Computed values

## amorphous HfO2 with 6.7 OH per 100 Å² of surface, methanesulfonic acid adsorbed, lateral cell area 1.19 nm², under 10 Pa of gas
transition-state theory on r²SCAN+rVV10 results
remark: not checked against measurements; one patch of a glass that a learned potential made
log10 of the fractional coverage of physisorbed or chemisorbed intact molecules in equilibrium with the gas at 250 °C, not counting reactions: -2.4

## clean TiN(100), dichlorodimethylsilane adsorbed, lateral cell area 1.16 nm², under 10 Pa of gas
transition-state theory on rev-vdW-DF2//r²SCAN+rVV10 results
remark: not checked against measurements
log10 of the fractional coverage of physisorbed or chemisorbed intact molecules in equilibrium with the gas at 250 °C, not counting reactions: -2.0